At the r2SCAN+rVV10 level, osmium trichloride (P63/mcm) (remark: the magnetic order is undecided) shows a net spin moment of 0.05 μB per atom.
According to DFT-r2SCAN, Hf14Ge3N12 (P-6m2) has a net spin moment of 0.00 μB per atom.
According to DFT-r2SCAN, GeNb3S6 (P63/mcm) has a net spin moment of 0.00 μB per atom.
According to DFT-r2SCAN, GaAuMo4N2 (P2/m) has a net spin moment of 0.00 μB per atom.